* the gas-phase dissociative electron attachment e⁻ + BBr3(PMe3) → BBr3⁻ + PMe3: CCSD(T)//ωB97X-D3(BJ) (remark: not checked against measurements) 0 K thermochemical threshold energy 0.64 eV
* gas-phase dissociative ionization e⁻ + Al(EtCp)Me2 → AlMe2 + EtCp⁺ + 2 e⁻: CCSD(T)//ωB97X-D3(BJ) (remark: not checked against measurements; a ground state's spin is unsure) 0 K thermochemical threshold energy 11.42 eV
* reaction ZrCl₄(PH₃)(g) + e⁻ → ZrCl₃(PH₃)⁺(g) + Cl(g) + 2e⁻: CCSD(T)//ωB97X-D3(BJ) (remark: not checked against measurements) 0 K thermochemical threshold energy 11.14 eV
* the gas-phase dissociative electron attachment e⁻ + SbMe2(OSiMe3) → SbMe(OSiMe3)⁻ + CH3: B2GP-PLYP-D3(BJ)//ωB97X-D3(BJ) (remark: not checked against measurements) 0 K thermochemical threshold energy 1.39 eV
* the gas-phase dissociative electron attachment e⁻ + PCl2(NEt2) → PCl2⁻ + NEt2: CCSD(T)//ωB97X-D3(BJ) (remark: not checked against measurements) 0 K thermochemical threshold energy 1.52 eV
* gas-phase dissociative ionization e⁻ + V(NtBu)F3 → VF3⁺ + NtBu + 2 e⁻: r²SCAN-D4//ωB97X-D3(BJ) (remark: not checked against measurements; the double hybrid and the other functionals disagree) 0 K thermochemical threshold energy 13.84 eV
* gas-phase dissociative ionization e⁻ + PtF(acac) → Pt(acac)⁺ + F + 2 e⁻, acac: acetylacetonato: PBE0-D3(BJ)//ωB97X-D3(BJ) (remark: not checked against measurements) 0 K thermochemical threshold energy 11.34 eV
* the gas-phase ion-pair formation e⁻ + Al(allyl)3 → Al(allyl)2⁺ + allyl⁻ + e⁻: CCSD(T)//ωB97X-D3(BJ) (remark: not checked against measurements) 0 K thermochemical threshold energy 8.17 eV